{"formula": "PbBeF4", "sg": "Pnma, orthorhombic", "xc": "r2SCAN+rVV10 shifted to the HSE06 gap", "lowest photon energy with direct absorption coefficient α_dir ≥ 1 μm⁻¹ [eV]": 6.84, "calculated absorption onset relative to the band gap [eV]": 0.12, "lowest photon energy with direct absorption coefficient α_dir ≥ 10 μm⁻¹ [eV]": 7.07, "linear absorption coefficient (direct transitions, 589 nm) [per μm]": 0.00, "ideal PCE at 0.5 μm absorber thickness (direct transitions only) [%]": 0.0}
{"formula": "FrCmO2", "sg": "P6_3/mmc, hexagonal", "xc": "DFT (r2SCAN)", "volume per atom [Å³ per atom]": 21}
{"formula": "C15H19ClN2Pd", "sg": "P-1", "xc": "r2SCAN+rVV10", "shortest N–H distance [Å]": 1.02, "shortest H–C distance [Å]": 1.08, "shortest N–C distance [Å]": 1.34, "C–C nearest-neighbor distance [Å]": 1.38, "shortest Pd–C distance [Å]": 2.01, "shortest Pd–Cl distance [Å]": 2.33}
{"formula": "Y6IrTe5", "sg": "C2/m, monoclinic", "xc": "r2SCAN+rVV10", "formation energy from the elements [eV per atom]": -1.5}
{"formula": "La3Pt7Ag2", "sg": "R-3m, rhombohedral", "xc": "DFT (r2SCAN)", "width of the hyperbolic region [eV]": 0.00, "mean imaginary part of the interband dielectric function from 800 to 2500 nm": 44}
{"formula": "cubic antiperovskite Sr3BiN", "xc": "r2SCAN+rVV10", "avg. Bader charge (Sr) [e]": 1.36, "avg. Bader charge (Bi) [e]": -2.04, "avg. Bader charge (N) [e]": -2.04}
{"formula": "Ni5CuZn2", "sg": "Pbam, orthorhombic", "xc": "DFT (r2SCAN)", "Ni–Ni nearest-neighbor distance [Å]": 2.47, "shortest Ni–Zn distance [Å]": 2.48, "shortest Ni–Cu distance [Å]": 2.50}
{"formula": "Sr2Ag2Zn15", "sg": "R-3m, rhombohedral", "xc": "DFT (r2SCAN)", "Fermi-level DOS projected onto Sr 4d orbitals (per eV per Sr atom)": 0.81, "Fermi-level DOS projected onto Ag 4d orbitals (per eV per Ag atom)": 0.041, "Fermi-level DOS projected onto Zn 3d orbitals (per eV per Zn atom)": 0.008}